cubic RaCaScPO6 (F-43m, no. 216) / LAK (remark: doubtful) / harmonic mean of the directional hole effective masses 1.615 mₑ
BSe (Fm-3m) / LAK / mean density of states in a window of roughly ±0.2 eV centred on E_F 0.243 states/eV per atom / mean Fermi velocity ⟨v_F⟩ 15.59 10⁵ m/s
monoclinic Cs2KAg3O6 (C2/m, no. 12), in the KRb2Ag3O6 lattice / DFT-r2SCAN (remark: doubtful) / electron effective mass m* 1.01 mₑ
monoclinic Y2Ag2In3 (C2/m, no. 12) / vdW-DF3-opt2 / mean density of states in a window of roughly ±0.2 eV centred on E_F 0.484 states/eV per atom
TiNAt (Pmmn) / vdW-DF2 / mean atomic volume 24.2 Å3/atom
hexagonal MgMoN2 (P6_3/mmc, no. 194), -0.5% [11-20] uniaxial strain / DFT-HSE06 / average strain perpendicular to the loading direction 0.100 %
rhombohedral Cr3Nb4N7 (R-3m, no. 166), at 6 GPa / DFT-r2SCAN (remark: doubtful: two programs disagree under PBEsol) / mean density of states in a window of roughly ±0.4 eV centred on E_F 0.349 states/eV per atom / spin polarisation of the electronic states near the Fermi level 5.92 % / maximum spin magnetic moment on a single atom 2.900 Bohr magnetons
trigonal Ga8N3As4Sb (P3m1, no. 156) / DFT-r2SCAN / mean density of states in a window of roughly ±0.4 eV centred on E_F 0.096 states/eV per atom
Pt7Al (Fm-3m), +1% uniaxial strain along [111] / r2SCAN+SOC (remark: doubtful: the average over energy may be far from the value at the Fermi level itself, and can even change the other way) / mean density of states in a window of roughly ±0.2 eV centred on E_F 0.945 states/eV per atom
tetragonal potassium hexabromostannate (I4/m, no. 87), in the K2GeBr6 lattice / DFT-HSE06 / calculated energy gap 2.78 eV
orthorhombic Sc4SnSe3 (Cmmm, no. 65), in the Sc4GeSe3 lattice / DFT-HSE06 / Debye temperature Θ_D from the average sound velocity 387.2 K
orthorhombic ZnPt4Ni2Pd2 (Imm2, no. 44) / TM / magnetic moment 0.27 μ_B/atom
NbRuIrCu (Pmmm) / revTPSS / formation energy -0.18 eV atom⁻¹
monoclinic Cu2SiSe3 (Cc, no. 9), biaxially strained by +0.75% in the (010) plane / DFT-r2SCAN / harmonic mean of the directional hole effective masses 0.303 mₑ / strain energy 0.862 meV/atom / mean in-plane stress (negative in compression) 0.974 GPa
trigonal Ir5Ni7 (P3m1, no. 156) / DFT-r2SCAN / mean density of states in a window of roughly ±0.4 eV centred on E_F 1.248 states/eV per atom / spin polarisation of the electronic states near the Fermi level -40.82 % / maximum spin magnetic moment on a single atom 0.906 Bohr magnetons
tetragonal Y2RuZnC (P4/mmm, no. 123), biaxially strained by +2% in the (100) plane / DFT-HSE06 / calculated energy gap 0.00 eV